Simulation summary

crystal	symmetry	functional	net magnetic moment [μB per atom]
copper manganese titanium selenide Cu2MnTi3Se8	R-3m	r2SCAN meta-GGA	0.4
potassium indium plutonium iodide KIn2PuI6	R3	r2SCAN+rVV10	0.5
cesium niobium bromide Cs3Nb2Br9	P6_3/mmc	r2SCAN+rVV10	0.0
SrScIn intermetallic	P6_3/mmc	r2SCAN meta-GGA	0.0
CuMg2Cl6	C2/m	r2SCAN+rVV10	0.0
barium yttrium iron oxide Ba6Y2Fe4O15	P2/c	r2SCAN+U	0.0
C16H20Fe4MoN4O20	I-42m	r2SCAN+rVV10	0.0
Y2FeGa	P4/mmm	r2SCAN meta-GGA	0.0
iron cobalt boride FeCo3B4	Pm	r2SCAN meta-GGA	0.1
europium chromium arsenide EuCr2As2	I4/mmm	r2SCAN meta-GGA	0.0
cesium protactinium chloride CsPaCl5	C2/c	r2SCAN+rVV10	0.0
Ti3CoZn	P21/m	r2SCAN meta-GGA	0.0